[optB86b-vdW] MgSO in R3m, rhombohedral, -0.8% biaxial strain in the (0001) plane: elastic strain energy = 1.072 meV atom⁻¹, average in-plane stress (tensile positive) = -1.296 GPa
[PET-OMat-S (machine-learned potential)] Co4GeSi3 in P21, +1.5% uniaxial strain along [001], other dimensions held: elastic strain energy = 2.508 meV atom⁻¹, applied uniaxial stress (σ > 0 for tension) = 4.661 GPa
[SevenNet-0 (machine-learned potential)] TiO2 in P6_222, hexagonal, -4.5% biaxial strain in the (11-20) plane: elastic strain energy = 19.00 meV atom⁻¹, average in-plane stress (tensile positive) = -3.394 GPa
[DFT (PBEsol)] Cd2As3I in C2/c, monoclinic, +4.5% biaxial strain in the (001) plane (remark: doubtful): elastic strain energy = 27.43 meV atom⁻¹
[MACE-MPA-0+D3(BJ) (machine-learned potential)] cassiterite (SnO2), +0.75% shear strain between [100] and [001]: elastic strain energy = 0.191 meV atom⁻¹, τ_shear = 0.659 GPa
[rSCAN] Pd2CaAs2 in I4/mmm, tetragonal, -4.5% biaxial strain in the (001) plane (remark: doubtful): elastic strain energy = 30.79 meV atom⁻¹
[PET-OMAD-S (machine-learned potential)] PdSe in P6_3/mmc, hexagonal, +2% uniaxial strain along [0001], other dimensions held: elastic strain energy = 3.911 meV atom⁻¹, applied uniaxial stress (σ > 0 for tension) = 3.467 GPa
[PET-OMat-S+D3(BJ) (machine-learned potential)] alpha-MnSO4, +0.75% biaxial strain in the (100) plane: elastic strain energy = 0.384 meV atom⁻¹, average in-plane stress (tensile positive) = 0.679 GPa
[PET-OMAD-S (machine-learned potential)] rhombohedral BaTiO3 in R3m, +1.5% biaxial strain in the (0001) plane: elastic strain energy = 5.297 meV atom⁻¹, average in-plane stress (tensile positive) = 4.259 GPa
[PET-OMat-S (machine-learned potential)] CoRh in P-6m2, hexagonal, +2% biaxial strain in the (0001) plane: elastic strain energy = 10.45 meV atom⁻¹, average in-plane stress (tensile positive) = 6.412 GPa
[PBE+D3(BJ)] MoW2NbSe8 in Pmm2, orthorhombic, -2.25% biaxial strain in the (010) plane: elastic strain energy = 15.03 meV atom⁻¹, average in-plane stress (tensile positive) = -5.424 GPa
[DFT-LDA] pyrite-type MgTe2 in Pa-3, +1.5% biaxial strain in the (111) plane, other dimensions held: elastic strain energy = 4.136 meV atom⁻¹, average in-plane stress (tensile positive) = 1.516 GPa
[DFT (PBE)] SnZn3MgO6 in R3m, rhombohedral, +1% uniaxial strain along [1-100]: elastic strain energy = 0.410 meV atom⁻¹, applied uniaxial stress (σ > 0 for tension) = 1.144 GPa
[PET-MAD-S 1.6 (machine-learned potential)] Hf3CN2 in C2/m, monoclinic, -1% biaxial strain in the (001) plane: elastic strain energy = 4.061 meV atom⁻¹, average in-plane stress (tensile positive) = -5.554 GPa
[PET-MAD-S 1.6 (machine-learned potential)] beta-GaN, +3% biaxial strain in the (001) plane: elastic strain energy = 15.89 meV atom⁻¹, average in-plane stress (tensile positive) = 7.184 GPa
[DFT (PBE)] ZnHgSeTe in R3m, rhombohedral, -3% uniaxial strain along [0001], other dimensions held: elastic strain energy = 6.956 meV atom⁻¹, applied uniaxial stress (σ > 0 for tension) = -2.459 GPa
[PET-MAD-S 1.6 (machine-learned potential)] SnSi5C2Ge4 in Cm, monoclinic, +2.4% uniaxial strain along [100]: elastic strain energy = 4.110 meV atom⁻¹, applied uniaxial stress (σ > 0 for tension) = 3.091 GPa
[r2SCAN meta-GGA] PtSe2, 2D sheet, +3% biaxial strain in its plane: elastic strain energy = 22.19 meV atom⁻¹, average in-plane stress σ2D (+ tensile, − compressive) = 2.867 N/m
[CHGNet 0.3.0 (machine-learned potential)] Zr2LaNaO6 in Pmma, orthorhombic, +3.6% biaxial strain in the (010) plane: elastic strain energy = 26.92 meV atom⁻¹, average in-plane stress (tensile positive) = 8.373 GPa
[PBE+D3(BJ)] Sn4S5Se3 in P3m1, trigonal, -4.5% biaxial strain in the (0001) plane: elastic strain energy = 47.42 meV atom⁻¹, average in-plane stress (tensile positive) = -7.481 GPa
[MACE-MPA-0 (machine-learned potential)] ThSbTe in P4/nmm, tetragonal, +1% biaxial strain in the (001) plane: elastic strain energy = 2.667 meV atom⁻¹, average in-plane stress (tensile positive) = 1.409 GPa
[PET-OMAD-S (machine-learned potential)] PdPtNb6 in P4/mmm, tetragonal, +0.5% biaxial strain in the (110) plane: elastic strain energy = 0.561 meV atom⁻¹, average in-plane stress (tensile positive) = 1.097 GPa
[DFT (PBE)] MgGeN2 in P3m1, trigonal, +4.5% shear strain between [1-100] and [0001]: elastic strain energy = 4.321 meV atom⁻¹, τ_shear = 2.490 GPa
[PET-OMAD-S (machine-learned potential)] Ge3SiO8 in Cmmm, orthorhombic, +3% biaxial strain in the (001) plane: elastic strain energy = 17.38 meV atom⁻¹, average in-plane stress (tensile positive) = 9.605 GPa
[PBE+D3(BJ)] Mo2SSe2Te in P3m1, trigonal, +6.75% shear strain between [11-20] and [0001]: elastic strain energy = 5.564 meV atom⁻¹, τ_shear = 1.118 GPa
[SevenNet-l3i5 (machine-learned potential)] B2 RuAl in Pm-3m, +2.4% uniaxial strain along [001]: elastic strain energy = 5.372 meV atom⁻¹, applied uniaxial stress (σ > 0 for tension) = 5.154 GPa
[SevenNet-0 (machine-learned potential)] GeSi5 in I-4m2, tetragonal, -1.5% biaxial strain in the (001) plane: elastic strain energy = 4.263 meV atom⁻¹, average in-plane stress (tensile positive) = -2.210 GPa
[PET-OMat-S (machine-learned potential)] MoW2S6, 2D sheet, +2.4% uniaxial strain along a shortest lattice vector: elastic strain energy = 6.177 meV atom⁻¹, uniaxial membrane stress (negative in compression) = 2.728 N/m
[GFN1-xTB (tight binding)] AlGa3As3Sb in P3m1, trigonal, +2.4% biaxial strain in the (10-10) plane, other dimensions held: elastic strain energy = 11.60 meV atom⁻¹, average in-plane stress (tensile positive) = 2.994 GPa
[DFT (PBE)] Cu3InO2 in P2, monoclinic, -1.2% uniaxial strain along [100]: elastic strain energy = 0.107 meV atom⁻¹, applied uniaxial stress (σ > 0 for tension) = -0.174 GPa
[PBE+D3(BJ)] alpha-cristobalite GeO2 in P41212, -1.6% biaxial strain in the (110) plane: elastic strain energy = 1.150 meV atom⁻¹, average in-plane stress (tensile positive) = -0.753 GPa
[PET-OMat-S (machine-learned potential)] Mo2WTa2 in Fmmm, orthorhombic, +3% biaxial strain in the (001) plane, other dimensions held: elastic strain energy = 44.83 meV atom⁻¹, average in-plane stress (tensile positive) = 13.38 GPa